Calculated properties

[rev-vdW-DF2//r2SCAN+rVV10] clean Si(100)-p(2×2) with buckled dimers, reaction Ti(NMe2)4 → Ti(NMe2)3* + NMe2* (dissociative adsorption), lateral cell area of 1.18 nm² (remark: r2SCAN+rVV10 missed its lab check on barriers; a lower path may exist; crowded by its periodic images): activation energy from the adsorbed state = 0.20 eV, relative energy of the transition state (zero = separated reactants) = -2.86 eV, barrier for the reverse reaction = 0.53 eV
[DFT (r2SCAN)] amorphous oxide of Ga and Zn in the atomic ratio 1:1, O atom (bonded to 2 Ga and 1 Zn; 3.24 Å from the defect) at an O vacancy (charge +2; the missing O was bonded to 2 Ga and 1 Zn; nearest metals Zn at 2.7 Å, Ga at 2.7 Å, Ga at 3.1 Å, Zn at 3.7 Å and Ga at 3.8 Å) (remark: not checked against measurements; a learned potential made the glass; without the cell's charged background, about 0.2 eV higher per unit of positive charge; with the core hole its sign may differ): initial-state chemical shift of the O 1s binding energy from its mean in the defect-free film = 0.40 eV, O 1s BE shift (initial state only, same atom, defective minus pristine) = 0.06 eV
[PBE0-D3(BJ) on r2SCAN+rVV10 geometries] organosilicate glass (SiCOH) with CH3/Si = 2/3 (Si27C18O45H54 model), reaction Si-CH3 + HF → Si-F + CH4 of one molecule with one Si-CH3 bond, representative scissile bond of 1.84 Å, attacked Si center bearing 3 O and 1 C, departing C bearing 3 H and 1 Si, angled 110°, 111° and 111° from that bond (remark: barely checked against measurements; the glass is a bond-switching model; probably about 0.2 eV too low, to judge by coupled cluster on molecules): energy of the transition state with respect to the separated reactants (free molecule and glass) = 1.62 eV, activation energy relative to the molecule's lowest-energy state next to the bond = 2.00 eV
[DFT (r2SCAN)] β-gallia, Vac_O-H_i, O site in a shell of 3 Ga, mean radius 1.91 Å, charge states +3 and +2 with net moments of 0 μB and 1 μB respectively, the +3 state being metastable (remark: it has rearranged away from the named sites; one charge is never the lowest (negative U); the pair isn't bound at some charges; this method missed its lab check): E(3+/2+) - E_VBM = 1.31 eV, E_CBM - E(3+/2+) = 1.72 eV
[B2GP-PLYP-D3(BJ)//ωB97X-D3(BJ)] gaseous ZrCl2(NEtMe), name: dichloro(ethylmethylamido)zirconium (remark: not checked against measurements): first vertical ionization energy = 6.80 eV, adiabatic IP (cation undergoes rearrangement) = 6.51 eV, EA (vertical) = 0.73 eV, AEA = 0.79 eV, vertical detachment energy of the anion = 0.83 eV
[r2SCAN+rVV10] polar orthorhombic (Pca21) HfO2 with La on 12.5% of the cation sites and compensating vacancies on 3.12% of the O sites, (111) film at 0% biaxial strain, one quasi-random Hf28La4O62 cell: average Bader charge of La = 2.15 e, average Bader charge of Hf = 2.72 e, average Bader charge of O = -1.37 e
[harmonic transition-state theory on rev-vdW-DF2] NHNH* → 2 NH* on Ru(10-15) (remark: this method missed its lab check on barriers): log10 k_fwd (s⁻¹) at 200 °C = 7.2, log10 k_fwd (s⁻¹) at 300 °C = 8.3, log10 k_fwd (s⁻¹) at 400 °C = 9.1, log10 kb (s⁻¹ per site, unit coverages) at 300 °C = -5.5, reactive sticking coefficient at 300 °C (log10) = 0.0
[r2SCAN+rVV10] wurtzite-structure GaN with 8.33% of its cation sites occupied by Gd, fully relaxed Ga44Gd4N48 supercell, one special quasi-random structure: average Bader charge of Ga = 1.65 e, average Bader charge of Gd = 1.90 e, average Bader charge of N = -1.67 e